{"formula": "Sn₂S₃Se", "sg": "P2₁/m", "xc": "PET-OMAD-S+D3(BJ) (machine-learned potential)", "average volume per atom [Å³/atom]": 21.7}
{"formula": "YB₃O₆", "sg": "Ibam", "case": "(100) plane strained biaxially by -1.2%", "xc": "DFT (PBEsol)", "average volume per atom [Å³/atom]": 9.6}